When a vacancy on an O site near the interface of SiO2 with polar-face 4H-SiC (structure model 3) (0.8 Å into the a-SiO2 from interface 1, (0001) Si face of 4H-SiC in contact with SiO2, bonded to 2 Si) is calculated with HISS (remark: one site in one model; a metastable level in HSE06; the same calculation in HSE06 missed its lab check), the transition level above valence band of 4H-SiC (+2/+1) is 0.92 eV.